Calculated properties

Crystal, Space group, Case, Functional, Remark, Isotropic ⁸⁹Y hyperfine coupling a [MHz], Axial ⁸⁹Y hyperfine coupling b (A∥ = a + 2b) [MHz]
cubic yttrium oxide, Ia-3, "Zr_{Y}-F_{O} associate, charge -1, spin 1/2, on the Y site with 6 O at a mean 2.28 Å, about C1 symmetry, nucleus: Y with 6 O at 2.23 to 2.36 Å, 3.76 Å from the atom with the most spin", HSE06 hybrid DFT, "hardly checked against measurements for such a metal; the orbital term is left out, and may be large; the isotropic part lacks core polarization", -17.8, -2.48